Simulation summary

r²SCAN+rVV10 run on a-SiO2 (4.1 OH/nm²), gain peak (mostly the O-H stretch of hydrogen-bonded OH bonded to Si; the higher in wavenumber of 2 such) in the infrared difference spectrum (after less before, reacting groups only, field normal to the surface, 20 cm-1 line width) of the step O-H* + SiMe3(OMe) → O-SiMe2(OMe)* + CH4, in-plane cell area of 1.5 nm² (remark: such values missed their lab check in r2SCAN+rVV10; one small patch, and a learned potential made the glass; the product may have lower forms) finished: harmonic vibrational frequency = 3476 cm⁻¹